Computed values

| compound | symmetry | system | method | result |
|---|---|---|---|---|
| HfGe<sub>7</sub>F<sub>32</sub> | I-43m | no spin | optB86b-vdW | heat of formation -2.6 eV per atom |
| intermetallic Dy<sub>2</sub>Ir<sub>2</sub>Sn | P4/mbm | (201) facet | r²SCAN | γ<sub>surf</sub> 1.1 J/m^2 |